Simulation summary

[ωB97X-D3(BJ)] gaseous PH(NHMe)2⁺, doublet, cation of: bis(methylamino)phosphine: lowest Hirshfeld spin population on one methylamido ligand = 0.11, highest Hirshfeld spin population on one methylamido ligand = 0.29